First-principles data

| Compound | Space group | Case | Functional | Valence band maximum below the vacuum level [eV] |
|---|---|---|---|---|
| CuSnBiTe3 | P21/m | (010) surface, 8.5 Å film | DFT-LDA | 5.05 |